First-principles data

- chalcopyrite silver aluminum telluride: phonons at Γ and the response to a field (r²SCAN+rVV10) static permittivity, as AMSET was given it 9.4, polar phonon's effective energy 29 meV
- CaPd2As [Pnma], (101) surface: r²SCAN work function 3.00 eV
- ZrSnTe₄ [No. 36]: r²SCAN+rVV10 shear modulus 17 GPa, Young's modulus 41 GPa
- Ti3VMo [P21/m]: r²SCAN theoretical band gap 0.00 eV
- YInSe₃ [No. 36], (010)-oriented surface: r²SCAN+rVV10 ionization potential 6.51 eV
- MgZnSe₂ [No. 31], bands: hse06, direction: fastest, kelvin: 300, field: 100, length: 50, height: 0.17: ensemble Monte Carlo (on r²SCAN's valleys corrected by HSE06, with an input set by hand) (remark: with an input chosen by hand) maximum drift velocity of electrons 1.07 10⁷ cm/s, field at which electrons reach 90% of their maximum velocity 26 kV/cm, fall of the electrons' velocity between the field of its maximum and twice that field 7 %, drift velocity of electrons at 100 kV/cm 1.00 10⁷ cm/s, mean energy of electrons at 100 kV/cm 0.257 eV, mean velocity of electrons over their first 50 nm at 100 kV/cm 1.65 10⁷ cm/s
- AgAl₃As₂Te₂ [No. 115]: HSE complexity factor of the electrons in HSE06 2.4, electron mass in HSE06, in the lightest direction 0.28 mₑ, electron mass in HSE06, in the heaviest direction 13.97 mₑ, least vertical distance from the electrons' band to the next, near its edge, in HSE06 0.09 eV, assured complexity factor of the electrons in HSE06 2.4, assured density-of-states mass of the electrons in HSE06 0.75 mₑ
- strontium gallate (SrGa₂O₄) [No. 173], (112̄2)-oriented surface: r²SCAN surface energy 1.20 J/m²
- Fe₃NiP₂ [No. 26]: r²SCAN (remark: the magnetic order is undecided) net magnetic moment 0.68 μB per atom
- Ba4SbCl5 [Immm], (011) surface: r²SCAN surface energy 0.18 J/m²
- HfIn [No. 123]: r²SCAN+rVV10 bulk modulus 111 GPa
- Mg₃SeS₂ [No. 164]: HSE theoretical least direct gap 3.87 eV, density 3.24 g/cm³, energy above competing phases 17 meV/atom
- defect chalcopyrite ZnGa2S4 [I-4]: Boltzmann equation in r²SCAN share of the lattice thermal conductivity that is tunnelling between modes at 300 K by the Boltzmann equation in r2SCAN 0.45 %, ratio of the best direction's lattice thermal conductivity to the worst's at 300 K by the Boltzmann equation in r2SCAN 1.33, lattice thermal conductivity in its worst direction at 300 K by the Boltzmann equation in r2SCAN 13.72 W/(m K), mean width of the phonons, as a share of their frequency, at 300 K by the Boltzmann equation in r2SCAN 0.85 %, mean lattice thermal conductivity at 300 K by the Boltzmann equation in r2SCAN 15.23 W/(m K), mean lattice thermal conductivity in r2SCAN at 300 K in grains of 20 nm 2.58 W/(m K)
- Sc₂Sn₂O₇ [No. 14]: r²SCAN volume 13.8 Å³ per atom
- BaSrLuBiO₆ [No. 7], (111̄)-oriented surface: r²SCAN surface energy 1.10 J/m²
- Cd₂Sn₂SbP₃ [No. 5]: perturbation theory (r²SCAN) electronic permittivity, as AMSET was given it 12.7
- Ba₂Hg₃Tl₃ [No. 160]: r²SCAN density 9.98 g/cm³, energy above competing phases 23 meV/atom, cohesive energy 1.89 eV/atom, states at Fermi level 0.52 per eV per atom
- L12-ordered Cu₃Ag: r²SCAN volume 12.9 Å³ per atom
- Zr₃N₂ [No. 167], (112̄6)-oriented surface: r²SCAN work function 2.93 eV
- 2H-tungsten diselenide: r²SCAN+D4 exfoliation energy 20.7 meV/Å²
- Nb5GeB2 [I4/mcm], spin-orbit: if heavy: linear response in r²SCAN electron-phonon coupling λ 0.24
- Cu₇Mn₁₁O₂₄ [No. 1]: r²SCAN+U, quasi-harmonic to first order mean linear thermal expansion at 300 K by r2SCAN+U 8.4 10⁻⁶/K, mean linear thermal expansion from 300 to 1000 K by r2SCAN+U 10.0 10⁻⁶/K, mean Grüneisen parameter at 300 K by r2SCAN+U 1.28, thermal pressure coefficient at 300 K by r2SCAN+U 3.92 MPa/K
- ZrPd₇ [No. 123]: r²SCAN density 11.21 g/cm³, energy above competing phases 26 meV/atom, cohesive energy 4.76 eV/atom, states at Fermi level 0.85 per eV per atom
- Al2BiSb [I-42d]: r²SCAN+rVV10 lattice thermal conductivity in its best direction at 300 K by the Boltzmann equation in r2SCAN 18.95 W/(m K)
- Ba₂AuTaO₆ [No. 11], (121̄)-oriented surface: r²SCAN surface energy 0.98 J/m²
- AgRhTe4 [P21/c], gap: HSE06: Meep, on r²SCAN mask's difference in best focus between two pitches 8.2 nm, contrast of the mask's dense lines 94.8 %
- Ca₂MoO₅ [No. 5]: r²SCANh net magnetic moment 0.00 μB per atom
- Al₃BC₃ [No. 194]: a photodiode's simulation (drift-diffusion, with HSE06's gap and AMSET on r²SCAN's bands) (remark: for evenly absorbed light, since the calculation absorbs none) photodiode bandwidth 3.19 GHz, saturation current density 883.7 A/cm²
- (C₂SF₇)(AsF₆) [No. 14], (101̄)-oriented surface: r²SCAN+rVV10 surface energy 0.13 J/m²
- MoBe [No. 63], (130)-oriented surface: r²SCAN surface energy 3.47 J/m²
- ScZr₃O [No. 221]: r²SCAN with the coupling to phonons Sommerfeld coefficient γ in r2SCAN, with any correction for spin-orbit coupling 21.95 mJ/(mol K²)
- LaAsTe [No. 62]: r²SCAN formation energy -1.50 eV per atom